First-principles data

In1 P2 Tl1 in P-4m2, tetragonal, face: (0 0 1) / r²SCAN+rVV10 / relative area of the {001} form in the equilibrium morphology 0.0 %
S3 Se3 Sn3 Ta1 Ti2 in P6_3, hexagonal / r²SCAN+rVV10 / bulk modulus K 61 GPa
C49-titanium disilicide(111) surface / DFT-PBEsol / γ_surf 1.9 J/m2
B12 V5 in C2/m, monoclinic / DFT-r2SCAN / surface energy γ of the lowest-energy face in its most stable termination 1.62 J/m2 / work function of the most stable termination of the lowest-energy surface 6.53 eV
In4TeSe3 in R3m / r²SCAN+rVV10 / net spin moment 0.0 μ_B/atom
Be5TiN4 in R3m / DFT-HSE06 / calculated smallest valence-to-conduction band separation at the same k-point 2.26 eV
CrB-type NbB in Cmcm, (010) surface / DFT-r2SCAN (remark: on (010), with the saddle 0.66 eV below the gas) / energy barrier for dissociating gaseous NH3 on the surface (r²SCAN) 0.00 eV
Hf3 N2 Sn1(20-21) surface in P6_3/mmc, hexagonal / DFT-r2SCAN / γ_surf 1.6 J/m2
As3 O12 Rb1 Th2 in C2/c, monoclinic, neutral O-site vacancy / DFT-r2SCAN / vacancy-induced Δμ_tot 0.00 μB
B1 Cu15 Sb4 Te20 in I-4, tetragonal / DFT-r2SCAN / V/N 27 A^3/atom
VFe3B4 in P21/m / DFT-r2SCAN / formation energy from the elements -0.4 eV atom⁻¹
Mn5Si3C in P63/mcm / DFT-r2SCAN / volumetric mass density 6.04 g/cm³ / formation energy ΔE_cp relative to the most competing phases 91 meV per atom / cohesive energy of the solid 4.44 eV atom⁻¹ / DOS at E_F 0.47 per eV per atom